Crystal  Space group  Case  experimental value  Theory  Calculated Eg (direct) [eV]
(11-20) BCLi surface  P63/mmc, no. 194  d_slab = 8.2 Å  -  PBE0@PBE  2.485
(001) HLi4N surface  I41/a, no. 88  d_slab = 7.4 Å  -  PBE0@PBE  2.770
Al5As3PSb  R3m, no. 160  -  -  LDA  0.738
Ge3SeSn2Te4  Cm, no. 8  -  -  r2SCAN  0.342
(010) GeSc2SeTe3 surface  Imm2, no. 44  d_slab = 8.6 Å  -  PBEsol  0.661
HfTiO4  P21212  (010) surface, 7.6 Å film  -  HSEsol  4.189
zinc-blende GaN  F-43m  (110) surface, 7.9 Å film  bulk GaN (cubic, F-43m): band gap 3.3 eV  PBE0@PBE  3.634
BAs  P63/mmc  sheet, 1 layer  bulk BAs (F-43m): smallest direct gap 4.12 eV (298 K, ellipsometry)  HSE03  1.072